DFT results

| compound | case | functional | remark | result |
|---|---|---|---|---|
| Cl at the coincidence interface of Ir(111) with Ti-terminated TiN(111) | most stable site, one solute atom per 1.02 nm², matched at 16:13 surface cells, rotated by 13.9°, TiN strained by 0.8% and 0.8% | r2SCAN | an idealized interface, with no sites tried inside the TiN | shortest Cl–Ti interatomic distance involving the solute 2.26 Å; shortest Cl–Ir interatomic distance involving the solute 2.27 Å; shortest Cl–N interatomic distance involving the solute 2.94 Å; q_Bader of the Cl solute -0.62 e; atomic magnetic moment of the Cl solute, Hirshfeld partitioning 0.00 μB; Voronoi polyhedral volume of the Cl solute atom 15.1 Å³ |
| chlorine segregated at the Rh(111)∥Ti(0001) coincidence interface | most stable site, one solute atom per 1.00 nm², matched at 16:13 surface cells, rotated by 13.9°, Ti strained by 1.6% and 1.6% | r2SCAN | an idealized interface, with no sites tried inside the Ti; a lower, rearranged form isn't counted | shortest Cl–Ti interatomic distance involving the solute 2.32 Å; shortest Cl–Rh interatomic distance involving the solute 2.34 Å; atomic magnetic moment of the Cl solute, Hirshfeld partitioning 0.00 μB; Voronoi polyhedral volume of the Cl solute atom 13.9 Å³ |